{"formula": "wurtzite GaN", "case": "Sn-vacancy pair (Sn_Ga–V_Ga), charge +1, spin 3/2, about Cs symmetry, nucleus: Ga with 4 N at 1.92 to 1.95 Å, 3.91 Å from the atom with the most spin, mean of 2 alike", "xc": "r²SCAN on HSE06 geometries", "remark": "the ground state is unsure; the isotropic part lacks core polarization; in a test radical the isotropic part was over 25% off the all-electron value", "isotropic ⁶⁹Ga hyperfine coupling a [MHz]": -36.7, "axial ⁶⁹Ga hyperfine coupling b (A∥ = a + 2b) [MHz]": -0.34}